Calculated properties

formula	space group	theory	result
strontium neodymium chromium oxide (SrNdCrO₄)	I4mm	HSE06 with independent particles	Abbe number on HSE06's bands 36.5; electronic permittivity by independent particles on HSE06's bands 4.10; absorption coefficient at 193 nm on HSE06's bands 34.39 per μm
Ta4FeGa	P4/mcc	r²SCAN	volume 16 Å³ per atom